DFT results

rev-vdW-DF2 run on reaction cyclo[C(CH(CH3)2)CH(O)CHC(CH3)CHCH]* → cymene* + O* on Ru(0001), cymene: p-cymene (remark: not checked against measurements) finished: reaction energy with each species adsorbed separately = -1.44 eV
RPBE//rev-vdW-DF2 run on the reaction CHCCCCH* → CHCCC* + CH* on Mo(110) (remark: not checked against measurements) finished: reaction energy with each species adsorbed separately = -0.75 eV